Calculated properties

At the DFT (LDA) level, Fe in Im-3m shows a magnetic moment of 2.0 μB per atom. In the lab, it shows a saturation moment per atom of 2.21 μB (α, bcc).

At the DFT-r2SCAN level, SmO in Fm-3m (at p = 12 GPa) shows a magnetic moment of 2.9 μB per atom.

According to HSEsol, Na3GdBr6 in R3 (+1.5% strain along [0001], no Poisson relaxation) has a magnetic moment of 0.7 μB per atom.

At the DFT-r2SCAN level, FePd3PtNi3 in P-4m2 (at the lattice parameters of FeCo3PtNi3) shows a magnetic moment of 0.8 μB per atom.